Crystal & Space group & Method & Result & experimental value \\
\hline
Mg3Si6As8 & R-3m & LAK & D_calc 3.37 g cm⁻³; formation energy with respect to competing phases 105 meV atom⁻¹ & - \\
YHfN2 & P63/mmc & r2SCAN & D_calc 9.51 g cm⁻³; E_coh per atom 6.88 eV per atom; N(E_F) 0.353 per eV per atom & - \\
Li2Be2O3 & Cmc21 & r2SCAN & D_calc 2.58 g cm⁻³; formation energy with respect to competing phases 112 meV atom⁻¹; E_coh per atom 5.20 eV per atom & - \\
B20 PtAl & P213 & r2SCAN & D_calc 12.70 g cm⁻³; E_coh per atom 5.75 eV per atom; N(E_F) 0.143 per eV per atom & density 12.8 g/cm³ (X-ray) \\
Zr4Mn3Fe3Co2 & P-6m2 & r2SCAN & D_calc 7.29 g cm⁻³; E_coh per atom 4.86 eV per atom; N(E_F) 0.474 per eV per atom & - \\
MgB & P63/mmc & r2SCAN & D_calc 2.00 g cm⁻³; formation energy with respect to competing phases 306 meV atom⁻¹; E_coh per atom 3.78 eV per atom; N(E_F) 0.22 per eV per atom & - \\
Cs2CaZrTe4 & P2/m & r2SCAN & D_calc 4.87 g cm⁻³; formation energy with respect to competing phases 55 meV atom⁻¹; E_coh per atom 3.67 eV per atom & - \\
PbBi6O4(PO4)4 & P-1 & r2SCAN & D_calc 7.38 g cm⁻³; formation energy with respect to competing phases -23 meV atom⁻¹; E_coh per atom 4.75 eV per atom & - \\